Relaxed structures from a DFT study of the reaction SiHCl3* → SiCl3* + H* on Si-terminated PtSi(011) (axes b < a < c) precovered with 15.8 Si per nm²

They can include metastable forms and reference structures, such as a clean host or a free molecule. Learned potentials proposed many of the starting structures, and made any amorphous part.

A slab (Pt48Si73), relaxed in rev-vdW-DF2 with the first 48 atoms held:
121
Lattice="13.2958 0 0 -5.9615 11.8844 0 0 0 27.5" pbc="T T F"
Si 6.135 1.099 6
Si 12.101 1.52 6
Si 1.321 4.07 6
Si 7.286 4.491 6
Si -3.494 7.041 6
Si 2.472 7.462 6
Si 4.988 10.012 6
Si -2.342 10.433 6
Pt 3.877 0.831 6.859
Pt 8.06 2.352 6.859
Pt -0.938 3.802 6.859
Pt 3.245 5.323 6.859
Pt 7.544 6.773 6.859
Pt -1.569 8.294 6.859
Pt 2.729 9.744 6.859
Pt 6.912 11.265 6.859
Pt 10.164 0.376 7.21
Pt 1.167 1.826 7.21
Pt 5.35 3.347 7.21
Pt 9.648 4.797 7.21
Pt 0.535 6.318 7.21
Pt 4.834 7.768 7.21
Pt -4.279 9.289 7.21
Pt 0.019 10.739 7.21
Si 7.906 0.108 8.069
Si 10.422 2.658 8.069
Si 3.091 3.079 8.069
Si 5.607 5.629 8.069
Si -1.723 6.051 8.069
Si 0.793 8.601 8.069
Si 6.758 9.022 8.069
Si -4.021 11.572 8.069
Si 4.608 0.151 9.099
Si 7.124 2.701 9.099
Si -0.206 3.122 9.099
Si 2.31 5.672 9.099
Si 8.275 6.093 9.099
Si -2.505 8.643 9.099
Si 3.461 9.065 9.099
Si 5.977 11.615 9.099
Pt 0.567 0.984 9.958
Pt 4.866 2.433 9.958
Pt 9.049 3.955 9.958
Pt 0.051 5.405 9.958
Pt 4.234 6.926 9.958
Pt 8.533 8.376 9.958
Pt -0.58 9.897 9.958
Pt 3.719 11.347 9.958
Pt 6.954 0.44 10.275
Pt 11.147 1.961 10.337
Pt 2.103 3.391 10.275
Pt 6.341 4.925 10.31
Pt -2.697 6.365 10.284
Pt 1.516 7.916 10.335
Pt 5.808 9.345 10.286
Pt -3.295 10.865 10.309
Si 2.896 1.29 11.137
Si 8.885 1.693 11.12
Si -1.912 4.26 11.136
Si 4.061 4.647 11.063
Si 6.594 7.203 11.147
Si -0.751 7.639 11.1
Si 7.737 10.611 11.094
Si 1.771 10.209 11.192
Si -0.397 1.29 12.215
Si 0.739 4.702 12.235
Si 3.242 7.211 12.181
Si 9.283 7.635 12.206
Si -1.536 10.26 12.19
Si 4.387 10.603 12.227
Si 5.577 1.82 12.272
Si 8.038 4.292 12.256
Pt 5.234 8.391 12.982
Pt 0.41 11.523 13.029
Pt 10.641 0.951 13.142
Pt 1.521 2.603 13.111
Pt 10.062 5.527 13.121
Pt 0.996 6.948 13.134
Pt -3.821 9.906 13.094
Pt 3.575 0.517 13.327
Pt 8.003 2.024 13.338
Pt -1.186 3.482 13.347
Pt 3.133 4.986 13.274
Pt -1.676 8.028 13.291
Pt 6.731 10.869 13.294
Pt 7.351 6.44 13.397
Pt 2.547 9.379 13.441
Pt 5.932 3.849 13.68
Si 1.254 0.294 14.188
Si 3.748 2.803 14.184
Si 9.848 3.295 14.218
Si -0.972 5.811 14.198
Si 4.97 6.219 14.173
Si 7.603 8.755 14.169
Si 0.199 9.342 14.188
Si 2.67 11.712 14.289
Si 5.487 0.157 15.282
Si 4.233 8.59 15.35
Si 10.921 0.353 15.64
Si 0.915 2.159 15.607
Si -3.547 9.665 15.62
Si 11.885 2.498 15.694
Si 10.142 5.632 15.677
Si 1.029 6.511 15.66
Si 6.012 10.121 15.674
Si 2.889 5.093 15.809
Si 8.071 6.762 15.848
Si 5.987 2.602 15.862
Si 6.403 5.139 15.924
Si -1.603 8.408 15.853
Si -2.789 11.851 15.884
Si 8.259 2.034 16.032
Si 1.92 8.752 15.99
Si 3.704 2.978 16.556
Si 4.581 6.574 16.604
Si 0.001 10.056 16.607
Si 9.99 3.523 16.75
Si 2.872 11.715 16.665
Si -1.102 6.296 16.81
Si 7.813 8.943 16.786
Si 2.233 1.442 17.499
